According to HSE06@PBE, the (1 0 0) face of stishovite (SiO₂) (space group No. 136) (film thickness 10.5 Å) has an electron affinity of 3.32 eV. Experiment gives SiO2 (phase not stated) an electron affinity of 0.9 eV.